Calculated properties

- Hf5Ta2C7 (C2/m), N substituting for C (site 4 of 4), 1 in 21: DFT-r2SCAN density of states within about 0.4 eV of the Fermi level 0.212 states/eV per atom
- BeCdZn$_{2}$S$_{4}$ (Cm, no. 8): MS1 computed widest gap near the Fermi level 2.571 eV, computed gap between filled and empty levels 2.571 eV
- Ca2YCu2 (P4/mbm), neutral Y vacancy, 30-atom cell, from the pure elements: vdW-DF-C09 (remark: doubtful: it includes the strain energy of another functional's geometry) defect formation energy 1.5 eV
- (110)-oriented Zr$_{4}$CoAg surface (P4/mmm, no. 123), 9.0 Å thick: DFT-PBEsol mean distance to the nearest neighbour 2.702 Å, distance between the film's outermost nuclei 6.807 Å, shortest distance between two atoms 2.472 Å
- AgCd2GaSe4 (Pm), Ge substituting for Ga, 1 in 4: DFT-PBEsol substitution energy 0.9 eV
- (100)-oriented Sr$_{2}$ZnNAs surface (P2$_{1}$/m, no. 11), 6.5 Å thick: DFT-PBEsol electron affinity 1.9 eV
- (010)-oriented Ti$_{3}$Ir surface (Immm, no. 71), 6.6 Å thick: PET-OMat-S (machine-learned potential) surface energy 2.0 J/m2
- (100)-oriented Ta$_{5}$Pt surface (C2/m, no. 12), 4.8 Å thick: HISS (remark: doubtful: it includes the strain energy of another functional's geometry) surface energy 3.8 J/m2
- Nb$_{3}$VB$_{4}$ (Cm, no. 8): AM05 density of states within about 0.4 eV of the Fermi level 0.288 states/eV per atom
- (10-10)-oriented LuRhSn surface (P-62m, no. 189), 13.0 Å thick: DFT-HSE06 work function 3.9 eV
- MoVS$_{3}$Se (P3m1, no. 156), neutral vacant molybdenum site (next to 6 S), 36 atoms/cell: HISS net spin moment of the cell 6.011 μB, largest spin moment on one atom 1.270 μB
- tetragonal Sr$_{2}$CoOsO$_{6}$: DFT-r2SCAN net moment 0.5 μB/atom
- quadruple perovskite Al4Mn3YO12: r2SCAN+rVV10 (remark: not the ground state) largest spin moment on one atom 3.761 μB
- Hf$_{3}$Zr$_{3}$CoSb$_{2}$ (P-62m, no. 189), scandium dopant on a hafnium site, 16.7% Sc-doped: DFT-HSE06 density of states within about 0.4 eV of the Fermi level 0.581 states/eV per atom
- (010)-oriented Ta$_{3}$W$_{2}$Mo$_{3}$ surface (Immm, no. 71), 11.2 Å thick: DFT (LDA) (remark: doubtful) density of states within about 0.2 eV of the Fermi level 0.610 states/eV per atom
- MgPb$_{4}$Se$_{5}$ (C2/m, no. 12), gallium dopant on a lead site (site 1 of 2), 1-in-12 replacement: DFT-PBEsol substitution energy 0.7 eV
- (010)-oriented MgTiAu$_{4}$ surface (Cmmm, no. 65), 12.9 Å thick: WC density of states within about 0.2 eV of the Fermi level 0.718 states/eV per atom
- Cu$_{3}$Sn (I4/mmm, no. 139), nickel dopant on a copper site (site 2 of 2), 1-in-24 replacement: r2SCAN+rVV10 density of states within about 0.4 eV of the Fermi level 0.246 states/eV per atom
- CuInSn2 (P4/mmm), neutral Cu vacancy, 32-atom cell: r2SCAN+D3(BJ) density of states within about 0.4 eV of the Fermi level 0.378 states/eV per atom
- InTe (Fm-3m), As substituting for In, 6.25% As: DFT-PBEsol lattice constant a 6.141 Å, mean distance from the doped site to its 6 nearest neighbours 2.998 Å, change in volume per atom -0.799 %
- Fe$_{4}$GaGe$_{3}$ (R3, no. 146), neutral vacant iron site (next to 6 Fe, 2 Ga and 5 Ge), 32-atom cell, μ$_{i}$ = μ$_{i}$(pure element): DFT-PBEsol defect formation energy 0.8 eV
- V2Au (Fmmm): DFT-HSE06 elastic Debye temperature 325.8 K
- La$_{2}$Au$_{3}$GaAl$_{4}$ (C222, no. 21): DFT-PBEsol density of states within about 0.4 eV of the Fermi level 0.456 states/eV per atom
- Au4Ag5In, (100) film, about 7 Å thick (on the ordered crystal's own axes): DFT-r2SCAN work function 4.3 eV